Calculations on monoclinic MgFe₂O₃ (C2/m) with r2SCAN yield a ΔEf of -1.87 eV/atom. Calculations on rhombohedral Sr₃RuS₆ (R3̄c) with r2SCAN (remark: doubtful: the average over energy may be far from the value at the Fermi level itself, and can even change the other way) yield a density of states within about 0.4 eV of the Fermi energy of 0.676 states/eV per atom. Calculations on monoclinic Sn₂S₃Se (C2/m) with rev-vdW-DF2 yield a mass per unit volume of 4.687 g cm⁻³, a ⟨dNN⟩ of 2.606 Å, a lattice parameter along the a axis of 16.14 Å, a b-axis lattice constant of 3.731 Å, a lattice parameter c of 12.36 Å and a lattice parameter β (conventional cell) of 128.2 degrees. With PBEsol, we obtain for orthorhombic HfSc₂Pt₂Ag₃ (Amm2) (at 20 GPa) a density of states within about 0.2 eV of the Fermi energy of 0.542 states/eV per atom. Calculations on trigonal Al₃Se₂S (P3m1) (at 3 GPa) with r²SCAN+D3(BJ) yield a bulk modulus B0 of 55 GPa. With evGW@r²SCAN, we obtain for trigonal SiSb₄Te₇ (P3̄m1) (remark: doubtful) a calculated direct band gap of 0.427 eV. Calculations on orthorhombic Al₅Sb₃Se₃ (Pmm2) (+2.4% uniaxial strain along [010], other dimensions held) with HSE06 yield a calculated direct band gap of 1.458 eV, a harmonic mean of the directional hole effective masses of 0.280 m_e, a strain energy of 4.003 meV/atom and a σ (uniaxial, tension positive) of 1.891 GPa. Calculations on rhombohedral IrAsF₆ (R3̄) with SevenNet-0 (machine-learned potential) yield an elastic stiffness coefficient c44 of 35.74 GPa, an isotropic Poisson ratio (VRH) of 0.224, an isotropic aggregate VP of 3.179 km/s, a speed of sound (shear waves, polycrystal) of 1.896 km/s and a θD from the mean sound velocity of 257.7 K.